Calculations on TaMnGe [P-62m] with r2SCAN yield a fractional change in magnetic moment per fractional change in volume of 1.53 and a bulk modulus −V(∂P/∂V) of 161 GPa. With r2SCAN shifted to the HSE06 gap, we obtain for InGaMoO6 [P42nm] a theoretical absorption edge offset above Eg of 0.70 eV, a lowest photon energy with direct absorption coefficient α_dir ≥ 10 μm⁻¹ of 3.52 eV, an α_direct at λ = 589 nm of 0.00 per μm and an ideal PCE at 0.5 μm absorber thickness (direct transitions only) of 3.0 %. Calculations on Ba5Ga6O14 [Cmc21] with r2SCAN yield an electron density-of-states effective mass of 0.39 m_0, a conduction-band effective DOS at 300 K of 6.1e+18 cm⁻³, an energy separation between the two lowest conduction bands of 0.92 eV, a hole effective mass of 11 m_0, a valence band DOS mass of 8.0 m_0 and a valence band effective density of states Nv at 300 K of 5.7e+20 cm⁻³. Calculations on CaNiAs [P63/mmc] with r2SCAN yield an ε′(633 nm) of -1.9 and an optical dielectric constant (imaginary part, 633 nm) of 5.0. Calculations on BaLa2Mg3 [P4/mmm] with r2SCAN yield an ε′(633 nm) of -4.8 and an optical dielectric constant (imaginary part, 633 nm) of 14. With r2SCAN, we obtain for ordered TiGe0.5Si0.5 [Amm2] a number of electrons in occupied 3p states per Si atom of 3.0 and a mean energy of the filled silicon 3p states measured from the Fermi level of -3.96 eV. Calculations on PtAg6Au8 [R-3] with r2SCAN yield an abs. cross section per particle volume (small sphere in water, 400–700 nm) of 28 μm²/μm³ and an abs. cross section per particle volume (small sphere in water, 700–1350 nm) of 3.2 μm²/μm³. With r2SCAN, we obtain for Sc4Nb2In3N3 [C2/c] a ΔHf of -1.18 eV per atom.